Simulation summary

harmonic transition-state theory on optB88-vdW//rev-vdW-DF2 run on the reaction CH3CH(CH3)OH* → CH3C(CH3)OH* + H* on Ru(0001) precovered with 9.8 O per nm², 1.02 nm² cell (remark: the same calculation in rev-vdW-DF2 missed its lab check on clean surfaces' barriers; the barrier may be too high, as the path starts above the reactants' lowest state; the barrier may be too low, as DFT didn't follow the whole path; may be too fast, as any rise to the separated fragments isn't counted) finished: lg(k_fwd/s⁻¹) at 200 °C = -3.0, lg(k_fwd/s⁻¹) at 300 °C = -0.2, lg(k_fwd/s⁻¹) at 400 °C = 1.8, log10 γ (reaction probability per gas-phase collision with the surface, no blocking by the layer, 300 °C) = -5.5
harmonic transition-state theory on RPBE//rev-vdW-DF2 run on the reaction CCO* → C2* + O* on Ir(100) finished: lg(k_fwd/s⁻¹) at 200 °C = -17.1, lg(k_fwd/s⁻¹) at 300 °C = -12.0, lg(k_fwd/s⁻¹) at 400 °C = -8.5, log10 of the site-normalized backward rate constant in s⁻¹ at unit coverages, 300 °C = -0.2
harmonic transition-state theory on rev-vdW-DF2 run on the reaction AlCl3* → AlCl2* + Cl* on Al-terminated Al3Ti(110) precovered with 15.0 F per nm², 1.4 nm² cell (remark: this method missed its lab check on clean surfaces' barriers; the surface itself rearranges; the layer rearranges into a lower form than its reference; an adsorbed state may be short-lived; the saddle has no imaginary mode on a rigid slab; counts from the reactant's rearranged layer; may include a further rebuilding of the surface; may be too fast, as any rise to the separated fragments isn't counted) finished: lg(k_fwd/s⁻¹) at 200 °C = 5.9, lg(k_fwd/s⁻¹) at 300 °C = 7.0, lg(k_fwd/s⁻¹) at 400 °C = 7.8
harmonic transition-state theory on rev-vdW-DF2 run on CH₃CH₂CH₂* → CH₃CH₂CH* + H* on θ-CuAl₂(101) (Al/Cu-terminated) (remark: this method missed its lab check on barriers) finished: lg(k_fwd/s⁻¹) at 200 °C = 0.5, lg(k_fwd/s⁻¹) at 300 °C = 2.6, lg(k_fwd/s⁻¹) at 400 °C = 4.1, log10 of the site-normalized backward rate constant in s⁻¹ at unit coverages, 300 °C = 6.8
harmonic transition-state theory on optB88-vdW//rev-vdW-DF2 run on reaction Mo(PhEt)2* → Mo(PhEt)* + PhEt* on Mo(110) precovered with 1.1 PhEt per nm², 1.75 nm² cell, PhEt: ethylbenzene (remark: the same calculation in rev-vdW-DF2 missed its lab check on clean surfaces' barriers; only an estimate, as no saddle converged; may be too fast, as any rise to the separated fragments isn't counted) finished: lg(k_fwd/s⁻¹) at 200 °C = 1.2, lg(k_fwd/s⁻¹) at 300 °C = 3.1, lg(k_fwd/s⁻¹) at 400 °C = 4.4
harmonic transition-state theory on optB88-vdW//rev-vdW-DF2 run on the reaction W(C2H5)Cl4* + H* → WCl4* + C2H6* on W(110) (remark: the same calculation in rev-vdW-DF2 missed its lab check on barriers; only an estimate, as no saddle converged) finished: log10(kf/s⁻¹) at 200 °C, per site at unit coverages = -2.1, log10(kf/s⁻¹) at 300 °C, per site at unit coverages = 0.7, log10(kf/s⁻¹) at 400 °C, per site at unit coverages = 2.6, log10 of the site-normalized backward rate constant in s⁻¹ at unit coverages, 300 °C = -0.2
harmonic transition-state theory on RPBE//rev-vdW-DF2 run on conversion of surface-bound cyclo[C(CHCH₂)CH(O)CHCHCH] to cyclo[C(CHCH)CH(O)CHCHCH] by O adatoms, with OH* as co-product, on Rh(100) finished: log10(kf/s⁻¹) at 200 °C, per site at unit coverages = -2.0, log10(kf/s⁻¹) at 300 °C, per site at unit coverages = 0.5, log10(kf/s⁻¹) at 400 °C, per site at unit coverages = 2.2, log10 of the site-normalized backward rate constant in s⁻¹ at unit coverages, 300 °C = 1.3
harmonic transition-state theory on rev-vdW-DF2 run on *CH₃NCH₂ → *CH₃NCH + *H over Pt(111) (remark: this method missed its lab check on barriers) finished: lg(k_fwd/s⁻¹) at 200 °C = 8.4, lg(k_fwd/s⁻¹) at 300 °C = 9.3, lg(k_fwd/s⁻¹) at 400 °C = 10.0, log10 of the site-normalized backward rate constant in s⁻¹ at unit coverages, 300 °C = 4.6, log10 of the reactive sticking coefficient at 300 °C = 0.0
harmonic transition-state theory on rev-vdW-DF2 run on reaction HfCp(NH)Cl* → HfCpNCl* + H* on Hf/N-terminated HfN(100) (remark: this method missed its lab check on barriers; the barrier may be too low, as DFT didn't follow the whole path) finished: lg(k_fwd/s⁻¹) at 200 °C = -2.3, lg(k_fwd/s⁻¹) at 300 °C = 0.4, lg(k_fwd/s⁻¹) at 400 °C = 2.2, log10 of the site-normalized backward rate constant in s⁻¹ at unit coverages, 300 °C = 3.4
harmonic transition-state theory on rev-vdW-DF2 run on SiH₂Cl₂* → SiHCl₂* + H* step on Ni/Si-terminated NiSi(111) carrying 1.9 preadsorbed N,N'-dimethylacetamidinate (Me-amd) ligands per nm², 1.54 nm² cell, Me-amd: N,N'-dimethylacetamidinate (remark: this method missed its lab check on clean surfaces' barriers; an adsorbed state may be short-lived; the barrier may be too high, as the path starts above the reactants' lowest state; the layer rearranges into a higher form than its reference, and a lower one may exist; the search may have missed a lower arrangement of the layer; the saddle is mainly another motion than the bond's breaking) finished: lg(k_fwd/s⁻¹) at 200 °C = 7.5, lg(k_fwd/s⁻¹) at 300 °C = 8.2, lg(k_fwd/s⁻¹) at 400 °C = 8.8
harmonic transition-state theory on RPBE//rev-vdW-DF2 run on the reaction Si2H6* → SiH3SiH2* + H* on Si-terminated tetragonal MoSi2(112) precovered with 6.5 Br per nm², 1.24 nm² cell (remark: the surface itself rearranges; the layer has a lower arrangement that the search missed; the reactant is unbound in this method, so this means little) finished: lg(k_fwd/s⁻¹) at 200 °C = -7.5, lg(k_fwd/s⁻¹) at 300 °C = -4.2, lg(k_fwd/s⁻¹) at 400 °C = -1.9
harmonic transition-state theory on rev-vdW-DF2 run on reaction Ru(dmbd)(CO)* → Ru(dmbd)* + CO* on Al/Ru-terminated RuAl(110), dmbd: 2,3-dimethylbutadiene (remark: this method missed its lab check on barriers) finished: lg(k_fwd/s⁻¹) at 200 °C = 9.8, lg(k_fwd/s⁻¹) at 300 °C = 10.6, lg(k_fwd/s⁻¹) at 400 °C = 11.0, log10 of the site-normalized backward rate constant in s⁻¹ at unit coverages, 300 °C = 8.2
harmonic transition-state theory on r2SCAN+rVV10//rev-vdW-DF2 run on iodine transfer from adsorbed SiHI to the Si-terminated HfSi(210) surface (b < c < a setting) to form adsorbed SiH (remark: the same calculation in rev-vdW-DF2 missed its lab check on barriers) finished: lg(k_fwd/s⁻¹) at 200 °C = 11.0, lg(k_fwd/s⁻¹) at 300 °C = 11.3, lg(k_fwd/s⁻¹) at 400 °C = 11.5, log10 of the site-normalized backward rate constant in s⁻¹ at unit coverages, 300 °C = 11.2
harmonic transition-state theory on RPBE//rev-vdW-DF2 run on reaction NH* + O* → OH* + N* on Al-terminated D023-ZrAl3(110) finished: log10(kf/s⁻¹) at 200 °C, per site at unit coverages = -0.5, log10(kf/s⁻¹) at 300 °C, per site at unit coverages = 1.8, log10(kf/s⁻¹) at 400 °C, per site at unit coverages = 3.5, log10 of the site-normalized backward rate constant in s⁻¹ at unit coverages, 300 °C = 6.2
harmonic transition-state theory on rev-vdW-DF2 run on the reaction AlH2(CH2CHCH2)* → AlH2* + CH2CHCH2* on Al-terminated NiAl(100) (remark: this method missed its lab check on barriers; the saddle has no imaginary mode on a rigid slab; the barrier may be too low, as DFT didn't follow the whole path) finished: lg(k_fwd/s⁻¹) at 200 °C = 10.5, lg(k_fwd/s⁻¹) at 300 °C = 10.9, lg(k_fwd/s⁻¹) at 400 °C = 11.2, log10 of the site-normalized backward rate constant in s⁻¹ at unit coverages, 300 °C = 6.1, log10 of the reactive sticking coefficient at 300 °C = 0.0
harmonic transition-state theory on optB88-vdW//rev-vdW-DF2 run on surface reaction SiH₃CH₃* → SiH₂CH₃* + H* on the silicon-terminated (111) face of C54-phase TiSi₂ at an initial CH₃CH(CH₃)O coverage of 4.4 per nm², 1.36 nm² cell (remark: the same calculation in rev-vdW-DF2 missed its lab check on clean surfaces' barriers; the surface itself rearranges; the layer rearranges into a lower form than its reference; an adsorbed state may be short-lived; the layer has a lower arrangement that the search missed; the saddle has no imaginary mode on a rigid slab; counts from the reactant's rearranged layer; the top may be too high, as its layer is in a higher form than the reactant's; the search may have missed a lower arrangement of the layer; may be too fast, as any rise to the separated fragments isn't counted; a reactant or product has no intact minimum) finished: lg(k_fwd/s⁻¹) at 200 °C = -3.3, lg(k_fwd/s⁻¹) at 300 °C = -1.1, lg(k_fwd/s⁻¹) at 400 °C = 0.5
harmonic transition-state theory on RPBE//rev-vdW-DF2 run on H transfer to the surface (Si₃H₈* → SiH₃SiH₂SiH₂* + H*) on the Si-terminated NbSi₂(101̄2) slab with a preadsorbed Cl layer of 9.1 atoms nm⁻², 1.53 nm² cell (remark: the surface itself rearranges; an adsorbed state may be short-lived; it may split as it lands; the layer has a lower arrangement that the search missed; the layer rearranges into a higher form than its reference, and a lower one may exist; the search may have missed a lower arrangement of the layer; may include a further rebuilding of the surface; the barrier may be far too high, as the top wasn't joined to the reactant; getting through the layer probably has a higher barrier; no saddle, as the path falls straight to the products; further bonds break past the saddle; the reactant is unbound in this method, so this means little) finished: lg(k_fwd/s⁻¹) at 200 °C = -5.9, lg(k_fwd/s⁻¹) at 300 °C = -3.2, lg(k_fwd/s⁻¹) at 400 °C = -1.3
harmonic transition-state theory on rev-vdW-DF2 run on the reaction Ni(CH2CHCH2)(Cp)* → Ni(cyclo[CCHCHCHCH])(CH2CHCH2)* + H* on Ni-terminated δ-Ni2Si(100) (axes b < a < c) precovered with 5.7 CH3 per nm², 1.05 nm² cell (remark: this method missed its lab check on clean surfaces' barriers; the layer rearranges into a higher form than its reference, and a lower one may exist; the barrier may be too low, as DFT didn't follow the whole path; may be too fast, as any rise to the separated fragments isn't counted) finished: lg(k_fwd/s⁻¹) at 200 °C = 7.6, lg(k_fwd/s⁻¹) at 300 °C = 8.4, lg(k_fwd/s⁻¹) at 400 °C = 9.0
harmonic transition-state theory on RPBE//rev-vdW-DF2 run on surface reaction CH₂C_ads → CH₂_ads + C_ads at the Al-terminated (101̄1) surface of Ni₂Al₃ finished: lg(k_fwd/s⁻¹) at 200 °C = -4.9, lg(k_fwd/s⁻¹) at 300 °C = -1.7, lg(k_fwd/s⁻¹) at 400 °C = 0.6, log10 of the site-normalized backward rate constant in s⁻¹ at unit coverages, 300 °C = -5.4